First-principles data

crystal, space group, method, result
Ba2LaRuO6, #12, r2SCAN, average spin moment ms per Ru site including the moments it induces 2.92 μ_B
CaAuInGa, C2/m, r2SCAN, average Ca Bader charge 1.39 e; average Au Bader charge -1.32 e; average In Bader charge -0.01 e; average Ga Bader charge -0.06 e